| crystal | space group | case | method | result |
|---|---|---|---|---|
| tetragonal Ba4Ge3O10 | No. 139 | +0.75% uniaxial strain parallel to [110] | r2SCAN | frequency of the lowest Γ-point optical mode (negative values denote imaginary frequencies) 65.09 cm-1 |
| Sr2AlVO6 | Fm-3m | - | PBEsol | bulk modulus K 186 GPa |
| rhombohedral In3Ga2Al2As7 | No. 160 | - | M05 | calculated E_gap 1.73 eV |
| trigonal Y3PTe2 | No. 164 | - | vdW-DF3-opt2 | volume per atom 26.5 Å³ per atom |